First-principles data

The (11-20) surface of TaNi2Be [P63/mmc] (no spin) was studied in GGA-PBEsol, where its workfunction equals 4.8 eV.